{"compound": "isolated neutral Cu–Pb atom pair", "system": "lowest state found, referenced to the free atoms", "method": "scalar-relativistic r2SCAN", "remark": "not checked against measurements; lacks spin-orbit coupling, which matters here", "V(r = 1.6 Å) [eV]": 11.47, "V(r = 1.8 Å) [eV]": 3.094, "V(r = 2 Å) [eV]": -0.389, "V(r = 2.2 Å) [eV]": -1.738}
{"compound": "gas-phase reaction P(vinyl)3 → P(vinyl)2 + vinyl", "method": "r2SCAN-D4//PBE0-D3(BJ)", "remark": "not checked against measurements", "bond dissociation energy at 298 K (as an enthalpy) [kJ/mol]": 273.6}
{"compound": "Si", "system": "Au_Si-In_Si, M_tot = 1 μ_B at q = -1, M_tot = 0 μ_B at q = -2", "method": "DD-r2SCAN", "remark": "from an extrapolated curve; such barriers missed their lab check, and real ones can be far lower", "height of the crossing point above the initial-state minimum in the configuration coordinate diagram, hole capture at q = -2 [eV]": 2.07}
{"compound": "unsupported (100) nanosheet comprising 6 cationic layers of antipolar Pbca-HfO₂", "system": "ε∥ = +3% (biaxial), both faces clean, (hkl) in the 10.0 × 5.2 × 5.0 Å setting", "method": "r2SCAN+rVV10", "remark": "not checked against measurements; it may have no barrier to the lower form; only metastable", "cation sublattice layer spacing L1–L2 (L1 at the surface, both faces averaged) [Å]": 2.162, "cation sublattice layer spacing L2–L3 (L1 at the surface, both faces averaged) [Å]": 2.649, "cation sublattice layer spacing L3–L4 (L1 at the surface, both faces averaged) [Å]": 2.210}
{"compound": "the reaction C6H6* → cyclo[CCHCHCHCHCH]* + H* on Rh(111)", "method": "RPBE//rev-vdW-DF2", "remark": "not checked against measurements", "ΔrE for separately adsorbed species [eV]": 0.70}
{"compound": "the gas-phase ion-pair formation e⁻ + Ru(OMe) → Ru⁺ + OCH3⁻ + e⁻", "method": "B2GP-PLYP-D3(BJ)//ωB97X-D3(BJ)", "remark": "not checked against measurements; an atom's spin-orbit lowering may be too small", "Eth (thermochemical, 0 K) [eV]": 8.44}
{"compound": "wurtzite Al0.67Sc0.33N with La on 16.7% of the cation sites", "system": "(0001) film at +2% biaxial strain, one quasi-random Al24Sc16La8N48 cell, uniform polarization reversal through the layered hexagonal structure", "method": "DFT (PBEsol)", "remark": "the same calculation in r2SCAN+rVV10 missed its lab check; real films switch at far lower fields", "intrinsic coercive field from max. dE/dP along the path, forward switching [MV/cm]": 15.5, "backward intrinsic coercive field (maximum-slope estimate from the switching path) [MV/cm]": 18.0}
{"compound": "defective TiO₂ (structure type α-PbO₂) with 1 O missing and 1 Ti substituted by Be in 12 f.u.", "system": "relaxed to zero stress, lowest-energy configuration sampled", "method": "r2SCAN+rVV10", "remark": "this method missed its lab check; these methods wrongly put other TiO2 phases below rutile; the α-PbO2-type cell's phonons weren't tested", "relative phase energy E − E(rutile) [meV per formula unit]": -10.7}
{"compound": "one Sb atom on free-standing monolayer 1H-WSe2 with two neighbouring empty Se columns", "system": "at the transition state for passing through", "method": "r2SCAN+rVV10", "distance of the atom from the monolayer mid-plane [Å]": 0.64, "Bader charge of Sb [e]": -0.24, "m_Hirshfeld(Sb) [μB]": 0.05, "net spin magnetization [μB]": 1, "minimum Sb–W separation [Å]": 2.54, "E_def of the sheet [eV]": 3.43}
{"compound": "amorphous SiO2 with 2.1 OSiMe3 and 2.1 OH per nm²", "system": "surface Si atom (bonded to O and 2 C, and to O of the adsorbate; 1.2 Å below the adsorbate-free surface's top heavy atom) beside reacted HCOOH (turned into C2H5O2 (with CH3 from the slab, on Si)), coverage 0.69 per nm²", "method": "r2SCAN on r2SCAN+rVV10 geometries", "remark": "one small patch, and a learned potential made the glass; the surface is metastable, as it has a lower form; other products may be lower", "atoms-in-molecules (AIM) charge on Si in the ground state [e]": 3.01, "Bader charge of Si with the core hole (hole charge included) [e]": 2.61}
{"compound": "cubic TiN", "space_group": "Fm3̄m, No. 225", "system": "under uniaxial tension along [210], all other stress components relaxed", "method": "DFT (r2SCAN)", "remark": "past the first instability in r2SCAN", "bond distance r_Ti–N (bond with the largest elongation, ε_tensile = 12.5%) [Å]": 2.328, "bond distance r_Ti–N (bond with the largest elongation, ε_tensile = 15%) [Å]": 2.380, "bond distance r_Ti–N (bond with the largest elongation, ε_tensile = 17.5%) [Å]": 2.433, "bond distance r_Ti–N (bond with the largest elongation, ε_tensile = 20%) [Å]": 2.491}
{"compound": "a shorted capacitor of wurtzite Al0.86Sc0.14N (0001) between Cu(111) electrodes", "system": "8 cation planes thick, ordered alloy with zigzag chains of the rarer cation, fcc Cu strained to fit the film, abrupt single-domain model, planes counted from the interface that the polarization points away from", "method": "r2SCAN+rVV10", "remark": "not checked against measurements", "Fermi-level density of states of cation layer 1 [per eV per cation]": 0.0075, "Fermi-level density of states of cation layer 2 [per eV per cation]": 0.0016, "Fermi-level density of states of cation layer 3 [per eV per cation]": 0.00016, "Fermi-level density of states of cation layer 4 [per eV per cation]": 3.5e-05, "Fermi-level density of states of cation layer 5 [per eV per cation]": 8.6e-05, "Fermi-level density of states of cation layer 6 [per eV per cation]": 0.00054}
{"compound": "the reaction SiBr* → Br* + Si* on Mo(110) precovered with 14.3 Si per nm²", "system": "1.12 nm² cell", "method": "harmonic transition-state theory on r2SCAN+rVV10//rev-vdW-DF2", "remark": "the same calculation in rev-vdW-DF2 missed its lab check on clean surfaces' barriers; the surface itself rearranges; a lower path, on which other bonds change too, may exist", "log10 of the forward rate coefficient in s⁻¹ at 200 °C": 3.1, "log10 of the forward rate coefficient in s⁻¹ at 300 °C": 4.8, "log10 of the forward rate coefficient in s⁻¹ at 400 °C": 6.0}
{"compound": "wurtzite GaN alloyed with Sc at 8.33% of the cation sites", "system": "(0001) film, +1% biaxial strain, one Ga₄₄Sc₄N₄₈ SQS", "method": "DFT (r2SCAN)", "remark": "not checked against measurements", "ε⊥(0) relative to c at fixed strain": 10.19, "static dielectric constant parallel to c at constant strain, ε∥^S": 11.41}
{"compound": "gas-phase dissociation SiCl2(OtBu) → SiCl(OtBu) + Cl", "method": "PBE0-D3(BJ)//ωB97X-D3(BJ)", "remark": "not checked against measurements", "bond dissociation energy at 0 K [eV]": 2.91}
{"compound": "antipolar ZrO₂, orthorhombic, SG 61 (Pbca)", "system": "film constrained in plane to the (001) net of the polar phase, biaxially strained by -2%, in its own energetically favored orientation", "method": "DFT (PBEsol)", "remark": "not checked against measurements", "minimum pseudocubic lattice parameter [Å]": 4.950, "intermediate pseudocubic lattice parameter [Å]": 5.152, "max(apc, bpc, cpc) [Å]": 5.253}